Calculated properties

r²SCAN run on Mg₂IrIn in P6₃/mmc, #194 (remark: metallic, and in good metals electrons carry most of the heat) finished: ratio of bulk to shear moduli (K/G) = 3.23, longitudinal elastic wave velocity (v_l) = 4.20 km/s, transverse acoustic velocity = 1.97 km/s, mean sound velocity v_m = 2.21 km/s, Debye temperature θ_D = 246 K, theoretical minimum κ_L = 0.63 W/m·K